HgCoC4N4S4 (space group I-4) by PBEsol+DMFT → largest local d moment surviving at long times in the paramagnet 2.744 μ_B, maximum equal-time d-shell moment 2.806 μ_B
FeTlBr₃ (space group Pnma) by PBEsol+DMFT → largest local d moment surviving at long times in the paramagnet 3.882 μ_B, maximum equal-time d-shell moment 3.898 μ_B
Fe3Si (space group Fm-3m), Mo substituting for Fe (next to 8 Fe), 1 in 24 by PBEsol+DMFT → largest local d moment surviving at long times in the paramagnet 2.381 μ_B, maximum equal-time d-shell moment 2.635 μ_B
CrZnPO₅ (space group P1̄), neutral missing Zn atom, 32-atom supercell by PBEsol+DMFT → largest local d moment surviving at long times in the paramagnet 2.915 μ_B, maximum equal-time d-shell moment 3.066 μ_B
MnCs₂Br₆ (space group Fm3̄m) by PBEsol+DMFT → largest local d moment surviving at long times in the paramagnet 3.437 μ_B, maximum equal-time d-shell moment 3.639 μ_B
MnI₂O₆ (space group P2₁) by PBEsol+DMFT (remark: not the ground state) → largest local d moment surviving at long times in the paramagnet 4.819 μ_B, maximum equal-time d-shell moment 4.838 μ_B
Ni₂Pt₅Co₂Fe (space group P2/m) by PBEsol+DMFT → largest local d moment surviving at long times in the paramagnet 2.643 μ_B, maximum equal-time d-shell moment 2.857 μ_B
skutterudite Ru₄BaSb₁₂, Co-for-Ru substitution, 1/8 substitution by PBEsol+DMFT → largest local d moment surviving at long times in the paramagnet 0.111 μ_B, maximum equal-time d-shell moment 1.382 μ_B
AlMnTe₄ (space group P2/m) by PBEsol+DMFT → largest local d moment surviving at long times in the paramagnet 3.240 μ_B, maximum equal-time d-shell moment 3.446 μ_B
Fe₄ScP₂ (space group P4₂/mnm) by PBEsol+DMFT → largest local d moment surviving at long times in the paramagnet 0.463 μ_B, maximum equal-time d-shell moment 1.786 μ_B, quasiparticle mass enhancement factor m*/mb 1.587
InRh₂P(100) (space group Pmmn), t_film = 3.5 Å by PBEsol+DMFT → largest local d moment surviving at long times in the paramagnet 0.014 μ_B, maximum equal-time d-shell moment 1.178 μ_B, quasiparticle mass enhancement factor m*/mb 1.081
NiPdCoFe₃ (space group Pm) by PBEsol+DMFT → largest local d moment surviving at long times in the paramagnet 2.356 μ_B, maximum equal-time d-shell moment 2.649 μ_B
Fe10SnPb (space group C2/m) by PBEsol+DMFT → largest local d moment surviving at long times in the paramagnet 2.304 μ_B, maximum equal-time d-shell moment 2.581 μ_B
CoLaSb₂(100) (space group P4/nmm), t_film = 10.9 Å by PBEsol+DMFT → largest local d moment surviving at long times in the paramagnet 0.668 μ_B, maximum equal-time d-shell moment 1.491 μ_B, quasiparticle mass enhancement factor m*/mb 1.773
AgNi₂Zr₂ (space group P4/mbm) by PBEsol+DMFT → largest local d moment surviving at long times in the paramagnet 0.038 μ_B, maximum equal-time d-shell moment 1.033 μ_B, quasiparticle mass enhancement factor m*/mb 1.070
Ir₃NbSi₂ (space group P4/mmm) by PBEsol+DMFT → largest local d moment surviving at long times in the paramagnet 0.093 μ_B, maximum equal-time d-shell moment 1.722 μ_B, quasiparticle mass enhancement factor m*/mb 1.042
Nb5Fe (space group P4/mmm) by PBEsol+DMFT → largest local d moment surviving at long times in the paramagnet 0.621 μ_B, maximum equal-time d-shell moment 1.931 μ_B, quasiparticle mass enhancement factor m*/mb 1.361
wolframite-type indium niobate by PBEsol+DMFT → largest local d moment surviving at long times in the paramagnet 0.056 μ_B, maximum equal-time d-shell moment 1.355 μ_B
Pd5ZnSe (space group P4/mmm), Ag substituting for Pd (12-fold site), 1 in 20 by PBEsol+DMFT → largest local d moment surviving at long times in the paramagnet 0.019 μ_B, maximum equal-time d-shell moment 0.670 μ_B
L12 GaFe₃(311), t_film = 4.3 Å by PBEsol+DMFT → largest local d moment surviving at long times in the paramagnet 2.379 μ_B, maximum equal-time d-shell moment 2.655 μ_B
Ni4Pd3Al (space group Fmmm) by PBEsol+DMFT → largest local d moment surviving at long times in the paramagnet 0.364 μ_B, maximum equal-time d-shell moment 1.029 μ_B, quasiparticle mass enhancement factor m*/mb 2.347
Pt7Ni5 (space group P2/m), neutral Ni vacancy (next to 5 Ni and 7 Pt), 24-atom cell by PBEsol+DMFT → largest local d moment surviving at long times in the paramagnet 0.404 μ_B, maximum equal-time d-shell moment 1.071 μ_B
TaNb2O6 (space group P42/mnm), (001) surface, 4.4 Å film by PBEsol+DMFT → largest local d moment surviving at long times in the paramagnet 0.260 μ_B, maximum equal-time d-shell moment 1.438 μ_B, quasiparticle mass enhancement factor m*/mb 1.344
Cu₂NiPt (space group I4̄m2), Co-for-Cu substitution (site 1 of 2), 25% Co doping by PBEsol+DMFT → largest local d moment surviving at long times in the paramagnet 1.404 μ_B, maximum equal-time d-shell moment 1.803 μ_B